Simulation summary

unpassivated silicon (100) in the p(2×2) tilted-dimer structure, surface Si atom (bonded to 3 Si, and to Co of the adsorbate; 0.3 Å below the adsorbate-free surface's top heavy atom) beside intact adsorbed Co(CO)3(NO), θ = 0.85 nm⁻²; HSE06 ΔSCF on r²SCAN+rVV10 geometries (remark: its lab check passed, but had no case like this); Si 2p3/2 core-level binding energy (CLBE, from the surface's pre-adsorption vacuum level, aligned to one measured peak) 104.06 eV; Si 2p3/2 binding energy shift relative to the substrate peak -0.24 eV